First-principles data

Q: What does ωB97X-D3(BJ) give for the gas-phase oxidative addition Ru(CH2CHCHCH2)(CO)2 + CH3CH2I → Ru(CH2CHCHCH2)(C2H5)I(CO)2 (remark: the path may end in a higher isomer of the product)?
A: The C-I distance (broken bond, in the product) is 4.89 Å, the C-I Mayer bond order (broken bond, in the product) is 0.06, the Ru-C distance (new bond in the product) is 2.14 Å, the Ru-C Mayer bond order (new bond in the product) is 0.89, the Ru-I distance (new bond in the product) is 2.75 Å and the Ru-I Mayer bond order (new bond in the product) is 0.81.

Q: What does ωB97X-D3(BJ) give for the transition state of the gas-phase oxidative addition Rh(Me-amd)(CO) + CH3CH2I → Rh(Me-amd)(C2H5)I(CO) (singlet path; Me-amd: N,N'-dimethylacetamidinate)?
A: The C-I distance (breaking bond) is 2.37 Å, the C-I Mayer bond order (breaking bond) is 0.69, the Rh-C distance (forming bond) is 2.47 Å, the Rh-C Mayer bond order (forming bond) is 0.31, the Rh-I distance (forming bond) is 2.59 Å and the Rh-I Mayer bond order (forming bond) is 0.66.